CdGaAsSe (R3m) by DFT-LDA -> volume per atom 24.7 Å3/atom
SnPbGe2 (P3m1) by DFT (PBEsol) -> density of states within about 0.4 eV of the Fermi energy 0.134 states/eV per atom, polycrystalline shear modulus in the Voigt-Reuss-Hill approximation 23.64 GPa, E_Hill 60.65 GPa, elastic modulus C11 82.16 GPa, elastic modulus C12 31.68 GPa, elastic modulus C13 25.85 GPa
MnCoNiZn (F-43m) by r²SCAN+rVV10 -> volume per atom 11.6 Å3/atom
BeZn2Te3 (P3m1), at 0.5 GPa by HSE06 hybrid DFT -> volume per atom 26.5 Å3/atom
Mg4PtCu (I422) by HSE06 hybrid DFT -> volume per atom 18.4 Å3/atom
IrN2 (P21/c), -2.4% biaxial strain in the (010) plane by r2SCAN meta-GGA (remark: without LO-TO splitting) -> top zone-centre optical mode 955 cm^-1
Ti3Sn (Pm-3m), -0.5% uniaxial strain along [111] by r2SCAN meta-GGA -> min. optical phonon freq. at Γ (imag. as negative) 161.4 cm^-1
HfGe2SiO8 (I-4m2) by PET-OMat-S (machine-learned potential) -> incompressibility 176 GPa